Simulation summary

1. InAl₃(BO₃)₄ (R32, No. 155), holes in the valence band: HSE06 + SOC (remark: The holes are so heavy that they may hop rather than move in bands, which the calculation assumes) S at carrier concentration 1e+18 cm⁻³ and T = 600 K 839 uV/K, S at carrier concentration 1e+19 cm⁻³ and T = 600 K 641 uV/K, S at carrier concentration 1e+20 cm⁻³ and T = 600 K 442 uV/K, S at carrier concentration 1e+21 cm⁻³ and T = 600 K 241 uV/K
2. RbAg₃S₂ (rubidium silver sulfide) (C2/m, No. 12): DFT (r2SCAN) ε_s 13.1
3. CaLa2TiO6 (P21/c), at 300 K: DFT (r2SCAN) lattice heat conductivity 2.9 W/(m K), isotopically pure lattice thermal conductivity 2.9 W/(m K), lattice contribution to the thermal conductivity with 100 nm grains 2.1 W/(m K), phononic thermal diffusivity 1.1 mm²/s, isochoric heat capacity per unit volume 2.49 MJ/(m³ K), heat-capacity-weighted mean anharmonic linewidth relative to frequency (%) 3.9
4. MgAlBO4 (Pnma): DFT (r2SCAN) one-dimensional r.m.s. amplitude of vibration of magnesium atoms at 0 K 0.048 Å, one-dimensional r.m.s. amplitude of vibration of aluminum atoms at 0 K 0.042 Å, one-dimensional r.m.s. amplitude of vibration of boron atoms at 0 K 0.049 Å, one-dimensional r.m.s. amplitude of vibration of oxygen atoms at 0 K 0.048 Å
5. MgAl2 (I41/amd): DFT (r2SCAN) plasma energy ħω_p 8.9 eV, Fermi velocity v_F (rms) 1.19 ×10⁶ m/s, electron–phonon coupling-weighted log-average phonon energy ħω_log 23 meV, coupling-weighted RMS phonon energy 26 meV, electron-phonon coupling constant λ times mean square phonon energy 310 meV², phonon energy at 50% of the integrated e-ph coupling strength λ 25 meV
6. Y₂Pt₂Sn intermetallic (C2/c, No. 15), inner-shell 3d electrons of Y atoms, reference: yttrium, in space group 194: DFT (r2SCAN) E_B referred to the Fermi level 156.37 eV, XPS chemical shift 0.57 eV, initial-state component of the XPS chemical shift 0.33 eV, core-level shift due to final-state effects 0.24 eV
7. Na₂PtH₄ (sodium platinum hydride) (I4/mmm, No. 139): DFT (r2SCAN) E_f -0.45 eV/atom
8. Sr₄CrTaO₈ (strontium chromium tantalum oxide) (Cmmm, No. 65), T = 600 K: r2SCAN+U single-grain lattice thermal conductivity κ_l (a axis, 100 nm grain) 2.2 W/(m K), intragrain lattice thermal conductivity along b for a grain size of 100 nm 1.8 W/(m K), lattice contribution to the thermal conductivity along c within one grain of size 100 nm 2.1 W/(m K)
9. MoTe₂ (molybdenum telluride) (P-6m2, No. 187): r2SCAN+rVV10 and r2SCAN main Raman peak position 176 cm⁻¹, integrated intensity of the strongest Raman line as a percentage of the total 96, scattering efficiency of the strongest Raman line 3900 ×10⁻⁹ per cm per sr, total Raman scattering efficiency 4100 ×10⁻⁹ per cm per sr, average electronic dielectric constant 13.01 [experiment: MoTe2 (2H, P63/mmc): electronic permittivity = 20.3 (in the basal plane, infrared reflectivity)]
10. Zn₂OSe (I-42d, No. 122): DFT (r2SCAN) average phonon frequency of the Zn atoms 161 cm⁻¹, average phonon frequency of the O atoms 413 cm⁻¹, average phonon frequency of the Se atoms 168 cm⁻¹
11. CdZnGe2P4 (I-4): DFT (r2SCAN) α_e 0.133, electron polaron stabilization energy 5.6 meV, electron polaron effective mass 0.25 mₑ, Fröhlich α (holes) 0.175, h⁺ polaron binding energy 7.4 meV, ⟨ħω_LO⟩ 42 meV
12. AgCd₂GaO₄ (silver cadmium gallium oxide) (I-42m, No. 121): r2SCAN + SOC (remark: The undoped crystal's own electrons and holes change the coefficient by 10 μV/K or more up to 10²⁰ per cm³ at 300 K, up to 10²¹ at 600 K and up to 10²¹ at 900 K, and the second set's often at heavier doping and lower temperature too. Those values, of which some even have their sign reversed, hang on the overlap, and on giving electrons and holes the same relaxation time. r2SCAN can close a real gap. HSE06 gives these bands a gap of 1.07 eV) intrinsic electrical conductivity divided by the relaxation time at 300 K 1.9 ×10¹⁸ per Ω m s, intrinsic electrical conductivity divided by the relaxation time at 600 K 4.6 ×10¹⁸ per Ω m s, intrinsic electrical conductivity divided by the relaxation time at 900 K 7.9 ×10¹⁸ per Ω m s